First-principles data

Within DFT-PBEsol, ZnN6 (zinc nitride) [C2, no. 5] (under biaxial strain of -3% in the (001) plane) is found to have a cell volume per atom of 13.5 A^3/atom.
Within DFT-PBEsol, PbTaNO2 [P4/mmm, no. 123] is found to have a cell volume per atom of 13.2 A^3/atom.
Within PET-OMAD-S (machine-learned potential), Cu3BrI2 [Imm2, no. 44] is found to have a cell volume per atom of 24.8 A^3/atom.
CsRb2MnO4 (cesium rubidium manganese oxide) [I-42m, no. 121] (under 1 GPa) was studied in DFT-PBEsol, where its cell volume per atom equals 20.4 A^3/atom.
intermetallic MoCo4Al5 [P4/mmm, no. 123] was studied in HSE03, where its cell volume per atom equals 11.9 A^3/atom.
Ba6MoWO12 (barium molybdenum tungsten oxide) [R-3, no. 148] (under biaxial strain of -1% in the (10-10) plane) was studied in DFT (r2SCAN), where its cell volume per atom equals 18.3 A^3/atom.
intermetallic CoNi2Cd [P4/mmm, no. 123] was studied in PET-OMat-S (machine-learned potential), where its cell volume per atom equals 13.0 A^3/atom.
intermetallic TiZnAl [P63/mmc, no. 194] was studied in DFT-PBEsol, where its cell volume per atom equals 15.1 A^3/atom.